Computed values

HSE06 on r²SCAN+rVV10 geometries run on polar orthorhombic (Pca21) HfO2 with Ni on 3.12% of the cation sites and compensating vacancies on 1.56% of the O sites, stress-free, single Hf31NiO63 special quasirandom structure, lowest-barrier path found without constraints for polarization reversal in 32 formula units finished: calculated electronic band gap (at the transition state) = 4.52 eV
LC-ωPBE-D3(BJ)/SMD//B3LYP-D4 run on the aqueous cleavage of the Al-O bond of Al(OH)F(H2O)-OAl(OH)2(H2O) (a cluster model of Al2O3) by H2O2 (keeping its O-O bond), 3 further explicit waters, etchant at 1 mol/L, a path on which the metal first binds the new group (remark: this method missed its lab check; includes the metal's uptake of water; the metal may hold too few waters; forms with a further bridge, which can be much lower, were left out) finished: Gibbs free energy of the product complex relative to the separated reactants at 25 °C = 19.7 kJ/mol
HSE06-D3(BJ)//r²SCAN+rVV10 run on H/Si(001)-(2×1) with one subsurface Ge atom under the active site, reaction SiH4(g) + H* → SiH3* + H2(g) (exchange with a surface group; the molecule's Si atom gives one of its own H atoms to the leaving group, and takes the surface's) at a surface Si atom, periodic surface cell, 2.36 nm² (remark: not checked against measurements) finished: precursor-state adsorption energy before reaction (negative = bound) = -0.30 eV, ΔE_rxn from the separated reactants to the separated products = -0.28 eV, E_rxn with the gaseous product still adsorbed, relative to the separated reactants = -0.32 eV, product desorption energy = 0.05 eV
rev-vdW-DF2 run on reaction Ru(EtCp)* → Ru(cyclo[C(CH2CH3)CCHCHCH])* + H* on Ru(10-15) (remark: this method missed its lab check; the barrier may be far too high, as the path may not begin at the reactant's lowest pose) finished: activation energy (Ea) relative to the adsorbed reactant state = 1.07 eV
PBE0-D3(BJ)//ωB97X-D3(BJ) run on reaction GeH2(NH2)(g) + e⁻ → GeH(NH2)⁻(g) + H(g) (remark: not checked against measurements) finished: thermochemical threshold at 0 K = 1.50 eV
HSE06 on r²SCAN geometries run on amorphous In-Ga-Zn-O (In:Ga:Zn = 3:1:2), Ga atom (bonded to 4 O at 1.82 to 1.88 Å) (the lower in coupling of 2 such), defect-free quenched configuration #2 (remark: such values missed their lab check; a learned potential made the glass) finished: NQCC C_Q for Ga-71 = 11.5 MHz
r²SCAN+rVV10 run on freestanding (111)-oriented ZrO2 thin film 3 cation layers thick, cut from the ferroelectric orthorhombic Pca2_1 phase, bulk P ∥ c, clean slab (remark: not checked against measurements) finished: mean cation q_Bader (cation layer 1 from the +P face) = 2.64 e, mean cation q_Bader (cation layer 2 from the +P face) = 2.68 e, mean cation q_Bader (cation layer 3 from the +P face) = 2.65 e
ωB97X-D3(BJ) run on gaseous AsCl2(NCO), name: dichloro(isocyanato)arsine finished: As–Cl interatomic distance (central atom to ligand) = 2.169 Å, As–N interatomic distance = 1.828 Å, angle between two As–Cl bonds = 98 °, bond angle ∠(Cl–As–N) = 99 °